DFT results

At the hybrid DFT (HSE06) level, O on N's site in β-Si3N4 (space group P63/m) (charge -2, spin 1/2, on the N site with 3 Si at a mean 1.74 Å, about C1 symmetry, nucleus: Si with 4 N at 1.71 to 1.74 Å, 5.1 Å from the atom with the most spin) (remark: this charge is never the stable one) shows a net unpaired spin inside the atomic Voronoi polyhedron of 0.007 electrons, a s-orbital spin population in the atom's PAW sphere of 0.003 electrons and an integrated p spin density inside the atomic PAW sphere of 0.004 electrons. According to r2SCAN on HSE06 geometries, the P self-interstitial in GaP (charge 0, spin 1/2, about Cs symmetry, nucleus: P with 4 Ga at 2.32 to 2.36 Å, 3.79 Å from the atom with the most spin, mean of 2 alike) has a net unpaired spin inside the atomic Voronoi polyhedron of 0.017 electrons. According to r2SCAN on HSE06 geometries, an O vacancy in monoclinic HfO₂ (charge -1, spin 1/2, on the O site with 4 Hf at a mean 2.20 Å, about C1 symmetry, nucleus: Hf with 6 O at 2.05 to 2.25 Å, 3.39 Å from the atom with the most spin) has a net unpaired spin inside the atomic Voronoi polyhedron of 0.079 electrons. At the DD-PBE0 on HSE06 geometries level, P incorporated on the Si sublattice in sinoite (Si₂N₂O) (charge -2, spin 1/2, about C1 symmetry, nucleus: Si with 1 O at 1.63 Å and 3 N at 1.72 to 1.76 Å, 3.13 Å from the atom with the most spin) (remark: this charge is never the stable one) shows a net unpaired spin inside the atomic Voronoi polyhedron of 0.006 electrons.